Calculated properties

| crystal | symmetry | case | functional | remark | result |
|---|---|---|---|---|---|
| trigonal AlN₅Na₂OSi₃ | P3₁ | - | r²SCAN | - | shear modulus 108 GPa; elastic modulus 269 GPa |
| copper(100) [Fm3̄m] on beryllium oxide (101̄0) [P6₃mc] | - | - | r2SCAN+rVV10 | this method failed a lab check: work of separation | interface separation energy 0.881 J/m^2 |
| diplatinum silicide (101) [I4/mmm]/erbium oxyselenide (011̄1) [P3̄m1] contact | - | - | r2SCAN+rVV10 with HSE06 band edges | this method failed a lab check: a barrier's change between two metals on one substrate; 4f levels left out | φ_Bn 1.60 eV; φ_Bp 1.37 eV |
| chromium(110) [Im3̄m]/cadmium sulfide (110) [F4̄3m] contact | - | - | r2SCAN+rVV10 with HSE06 band edges | this method failed a lab check: a barrier's change between two metals on one substrate | φ_Bn -0.264 eV; φ_Bp 2.37 eV |
| hexagonal C₃CrV₂ | P6̄m2 | - | r²SCAN | - | volume per atom 9.0 A^3/atom |
| Ga₀.₃₇₅Al₀.₆₂₅N/aluminum nitride, coherently strained to (101̄0)-oriented Al₀.₃₁₂₅Ga₀.₆₈₇₅N | - | - | HSE06 with spin–orbit coupling | - | conduction band offset E_c(second layer) − E_c(first layer) 0.523 eV; theoretical energy gap of the first layer 4.51 eV; theoretical energy gap of the second layer 5.32 eV |
| CaTa4N3 | R-3m | - | r²SCAN | - | shear modulus 140 GPa; elastic modulus 354 GPa |
| zirconia(100) [P4₂/nmc] on Sb₂Te₂Se(0001) [R3̄m], fit 2 | - | - | r2SCAN+rVV10 | - | interface separation energy 0.475 J/m^2; shortest interfacial contact distance 3.17 Å; dipole potential step across the interface 0.374 eV |
| rhombohedral ClF₂In₃ | R3 | carriers: holes | HSE | - | m_h* in the lightest direction (HSE06) 0.75 m_e; maximum effective mass of holes over all directions with the HSE06 hybrid functional 1.05 m_e; m*_DOS,h (HSE06) 1.20 m_e; assured hole DOS mass m_dh calculated with the HSE06 hybrid functional 1.20 m_e; hole Fermi surface complexity factor (HSE06) 1.5; assured hole Fermi surface complexity factor (HSE06) 1.5 |
| indium arsenide (110) [F4̄3m] on bismuth stannate (110) [Fd3̄m] | - | - | r2SCAN+rVV10 | - | interface separation energy 0.391 J/m^2; shortest interfacial contact distance 1.84 Å; dipole potential step across the interface -0.557 eV |
| titanium trialuminide (112) [I4/mmm] on gallium nitride (101̄0) [P6₃mc], fit 2 | - | - | r2SCAN+rVV10 | - | shortest interfacial contact distance 1.93 Å; dipole potential step across the interface -0.0198 eV |
| YNi₂(110) [Fd3̄m] on strontium titanate (110) [Pm3̄m] | - | - | r2SCAN+rVV10 | - | shortest interfacial contact distance 1.86 Å; dipole potential step across the interface -0.352 eV |
| tetragonal Cu₂Mg₂OTi₂ | I4/mmm | - | r²SCAN | the magnetic order is undecided | magnetic moment per atom 0.15 μ_B/atom |
| WSSe monolayer (S side down)/gold(111) | - | - | r2SCAN+rVV10 | - | work per unit area to rigidly separate the interface 0.609 J/m^2; vertical distance between the monolayer and the surface 2.85 Å; work function Φ of the contact 5.25 eV; vacuum level (VL) shift due to the added sheet -1.29 eV |
| BaMoO₃(100) [Pm3̄m] on potassium magnesium fluoride (100) [Pm3̄m] | - | - | r2SCAN+rVV10 | - | shortest interfacial contact distance 2.02 Å; dipole potential step across the interface -0.356 eV |
| aluminum(111) [Fm3̄m] on alumina(011̄2) [R3̄c], fit 4 | - | - | r2SCAN+rVV10 | - | shortest interfacial contact distance 1.90 Å; dipole potential step across the interface 1.14 eV |